We ran r2SCAN+rVV10 on the (010) surface of Ag2CdGeTeS3 (Cm) (remark: on (010), with the saddle 0.64 eV below the gas) and found that its H2S dissociation barrier starting from the gas-phase molecule at the DFT level used is 0.00 eV.